Calculated properties

We ran r²SCAN on a TiNb2Co2NiSi3(0 1 1) slab [#14] (no spin) and found that its workfunction is 4.04 eV. We ran r²SCAN on ScHfRu2 [Fm-3m] and found that its bulk modulus B0 is 185 GPa. We ran r²SCAN on He at an interstitial site (He_i) in Sc2Hf3P6 [#12] (remark: in a cell of 22 atoms) and found that its binding energy (BE) of one additional He atom is -0.49 eV and its ΔV on adding one He atom is 3.6 Å3. We ran r²SCAN on Ca9CdO10 [#65] and found that its shear elastic modulus is 79 GPa and its elastic modulus is 195 GPa. We ran r²SCAN on V2Pt2C [#164] (no spin) and found that its volume per atom is 12.4 Å³/atom. When Y6TiV5O24 [#119] is calculated with r2SCAN+U, the shear elastic modulus is 48 GPa and the elastic modulus is 129 GPa. We ran r2SCAN+rVV10 on HgScIO6 [#163] and found that its enthalpy of formation is -1.36 eV/atom. We ran r²SCAN on an IrSiTe(0 0 1) slab [#14] and found that its surface formation energy is 1.15 J/m^2.